Simulation summary

Sn2W5V in No. 115 | MACE-MPA-0 (machine-learned potential) | V/N: 16.5 Å³ per atom